Ti₁₀Zn₈AlGa [I4/mmm, tetragonal]; DFT (r2SCAN); lattice parameter along the a axis: 3.982 Å; c-axis lattice parameter: 38.53 Å; ρ_calc: 5.972 g/cm³; average nearest-neighbor distance ⟨dNN⟩: 2.765 Å
In₂Ga₂N₃As [P3m1, trigonal], -0.8% [0001] uniaxial strain; DFT (r2SCAN); lattice parameter along the a axis: 3.576 Å; c-axis lattice parameter: 11.61 Å; ρ_calc: 6.280 g/cm³; average nearest-neighbor distance ⟨dNN⟩: 2.066 Å; d_min(N–first shell): 1.931 Å; first-shell N bond distance (max.): 2.177 Å
CHBr₃ [P6₃, hexagonal], at 3 GPa; HSE06+D3; lattice parameter along the a axis: 6.033 Å; c-axis lattice parameter: 6.519 Å; ρ_calc: 4.084 g/cm³; average nearest-neighbor distance ⟨dNN⟩: 1.579 Å
Fe₄As₃PSe₄ [P1, triclinic], 50% unlike-species pairs, P1 ordering; hybrid DFT (HSE06); lattice parameter along the a axis: 5.804 Å; b-axis length: 5.796 Å; c-axis lattice parameter: 5.846 Å; ρ_calc: 7.302 g/cm³; average nearest-neighbor distance ⟨dNN⟩: 2.308 Å
Sc₄AsS₄ [C2/m, monoclinic], +4.5% [100] uniaxial strain; DFT (r2SCAN); lattice parameter along the a axis: 13.00 Å; b-axis length: 3.688 Å; c-axis lattice parameter: 9.218 Å; ρ_calc: 3.373 g/cm³; average nearest-neighbor distance ⟨dNN⟩: 2.592 Å; d_min(Sc–first shell): 2.536 Å
Fe₁₃Ga₃ [Amm2, orthorhombic]; DFT (r2SCAN); lattice parameter along the a axis: 8.190 Å; b-axis length: 5.689 Å; c-axis lattice parameter: 8.298 Å; ρ_calc: 8.032 g/cm³; average nearest-neighbor distance ⟨dNN⟩: 2.472 Å; d_min(Fe–first shell): 2.461 Å
Cd₆S₅Se [C222, orthorhombic]; DFT (r2SCAN); lattice parameter along the a axis: 5.921 Å; b-axis length: 17.75 Å; c-axis lattice parameter: 5.921 Å; ρ_calc: 4.876 g/cm³; average nearest-neighbor distance ⟨dNN⟩: 2.554 Å
Au₂In₃Sb₂ [Fmm2, orthorhombic], at 2 GPa; DFT (PBEsol); lattice parameter along the a axis: 4.451 Å; b-axis length: 4.862 Å; c-axis lattice parameter: 28.71 Å; ρ_calc: 10.50 g/cm³; average nearest-neighbor distance ⟨dNN⟩: 2.915 Å; d_min(Au–first shell): 2.849 Å